Computed values

[HSE06 hybrid DFT] tetragonal WCo2Ni [I4/mmm], (100) face, 7.2 Å slab (remark: doubtful: it includes the strain energy of another functional's geometry): surface energy = 3.44 J/m²